First-principles data

AlB4N5 (space group R3m) (at 10 GPa) was studied in r²SCAN, where its change in volume equals -2.846 %.
V2O5 (space group P-1) (at 6 GPa) was studied in r²SCAN, where its change in volume equals -10.95 %.